Calculated properties

Pr2Rh3Ge (R-3m) / r2SCAN / reflectance (450 nm) 54 % / reflectance (550 nm) 56 % / reflectance (633 nm) 59 % / reflectance (650 nm) 59 %
BaZnGa (Cmce) / r2SCAN / reflectance (450 nm) 40 % / reflectance (550 nm) 49 % / reflectance (633 nm) 57 % / reflectance (650 nm) 58 %
Nb₆ZnIn (Cmmm) / r2SCAN / reflectance (450 nm) 56 % / reflectance (550 nm) 61 % / reflectance (633 nm) 61 % / reflectance (650 nm) 61 %
Cu₃Si₂ (R3̄m) / r2SCAN / reflectance (450 nm) 70 % / reflectance (550 nm) 70 % / reflectance (633 nm) 67 % / reflectance (650 nm) 67 %
MgRu₂Sn (Fm3̄m) / r2SCAN / reflectance (450 nm) 45 % / reflectance (550 nm) 42 % / reflectance (633 nm) 32 % / reflectance (650 nm) 30 %
Ti₂V₂Ga₃ (Cmmm) / r2SCAN / reflectance (450 nm) 47 % / reflectance (550 nm) 56 % / reflectance (633 nm) 56 % / reflectance (650 nm) 56 %
Ta₃InC₂ (P6₃/mmc) / r2SCAN / reflectance (450 nm) 59 % / reflectance (550 nm) 61 % / reflectance (633 nm) 53 % / reflectance (650 nm) 54 %
Mg5Ga2Sn (I4/mcm) / r2SCAN / reflectance (450 nm) 70 % / reflectance (550 nm) 67 % / reflectance (633 nm) 66 % / reflectance (650 nm) 66 %
Mg2IrPt (Fm-3m) / r2SCAN / reflectance (450 nm) 61 % / reflectance (550 nm) 68 % / reflectance (633 nm) 69 % / reflectance (650 nm) 70 %
ScHfAs₂ (I4₁/amd) / r2SCAN / reflectance (450 nm) 38 % / reflectance (550 nm) 36 % / reflectance (633 nm) 33 % / reflectance (650 nm) 32 %
La₆P₂TeSe₃ (C2/m) / r²SCAN+rVV10 / reflectance (450 nm) 25 % / reflectance (550 nm) 16 % / reflectance (633 nm) 8 % / reflectance (650 nm) 8 %
CaCu₆Sn₂ (P4/mmm) / r2SCAN / reflectance (450 nm) 54 % / reflectance (550 nm) 60 % / reflectance (633 nm) 62 % / reflectance (650 nm) 63 %
MgZrIrCu (F-43m) / r2SCAN / reflectance (450 nm) 48 % / reflectance (550 nm) 39 % / reflectance (633 nm) 44 % / reflectance (650 nm) 45 %
Tm₅S₇ (C2/m) / r2SCAN / reflectance (450 nm) 19 % / reflectance (550 nm) 14 % / reflectance (633 nm) 14 % / reflectance (650 nm) 14 %
Ni₅GeSb (P4/mmm) / r2SCAN / reflectance (450 nm) 42 % / reflectance (550 nm) 56 % / reflectance (633 nm) 58 % / reflectance (650 nm) 58 %
Ti₂VAl (Fm3̄m) / r2SCAN / reflectance (450 nm) 54 % / reflectance (550 nm) 51 % / reflectance (633 nm) 48 % / reflectance (650 nm) 49 %
Co₂ZnC (R3m) / r2SCAN / reflectance (450 nm) 43 % / reflectance (550 nm) 50 % / reflectance (633 nm) 49 % / reflectance (650 nm) 49 %
La6In5Al (Immm) / r2SCAN / reflectance (450 nm) 59 % / reflectance (550 nm) 62 % / reflectance (633 nm) 56 % / reflectance (650 nm) 57 %
YAg₂ (Imma) / r2SCAN / reflectance (450 nm) 51 % / reflectance (550 nm) 63 % / reflectance (633 nm) 73 % / reflectance (650 nm) 74 %
Ba₂Ga₃Al₅ (Ibam) / r2SCAN / reflectance (450 nm) 64 % / reflectance (550 nm) 61 % / reflectance (633 nm) 57 % / reflectance (650 nm) 56 %
Hf₄IrPd (P4/mcc) / r2SCAN / reflectance (450 nm) 51 % / reflectance (550 nm) 53 % / reflectance (633 nm) 58 % / reflectance (650 nm) 58 %
YSc₂As₃ (P3̄m1) / r2SCAN / reflectance (450 nm) 39 % / reflectance (550 nm) 40 % / reflectance (633 nm) 41 % / reflectance (650 nm) 41 %
CaCuGe₃ (C2/m) / r2SCAN / reflectance (450 nm) 56 % / reflectance (550 nm) 58 % / reflectance (633 nm) 58 % / reflectance (650 nm) 58 %
Mg₅Ag₆Zn (Immm) / r2SCAN / reflectance (450 nm) 79 % / reflectance (550 nm) 68 % / reflectance (633 nm) 59 % / reflectance (650 nm) 60 %
Ca₂Pd₄Ge₃Bi (P4̄m2) / r2SCAN / reflectance (450 nm) 35 % / reflectance (550 nm) 66 % / reflectance (633 nm) 68 % / reflectance (650 nm) 69 %
Ca₃Pd₃Ga₈ (C2/m) / r2SCAN / reflectance (450 nm) 57 % / reflectance (550 nm) 61 % / reflectance (633 nm) 63 % / reflectance (650 nm) 63 %
RbCuScSe₃ (Cmcm) / r²SCAN+rVV10 / reflectance (450 nm) 24 % / reflectance (550 nm) 17 % / reflectance (633 nm) 12 % / reflectance (650 nm) 12 %
HfGeSe (P4/nmm) / r2SCAN / reflectance (450 nm) 43 % / reflectance (550 nm) 42 % / reflectance (633 nm) 39 % / reflectance (650 nm) 40 %
Y6PdZn5 (Immm) / r2SCAN / reflectance (450 nm) 44 % / reflectance (550 nm) 45 % / reflectance (633 nm) 49 % / reflectance (650 nm) 49 %
Mn3Co4As (I4/mmm) / r2SCAN / reflectance (450 nm) 55 % / reflectance (550 nm) 50 % / reflectance (633 nm) 42 % / reflectance (650 nm) 41 %
Y₃Si₂ (P4/mbm) / r2SCAN / reflectance (450 nm) 49 % / reflectance (550 nm) 45 % / reflectance (633 nm) 45 % / reflectance (650 nm) 44 %
Ca₂CuAu₃Ga₄ (P4̄m2) / r2SCAN / reflectance (450 nm) 63 % / reflectance (550 nm) 71 % / reflectance (633 nm) 68 % / reflectance (650 nm) 66 %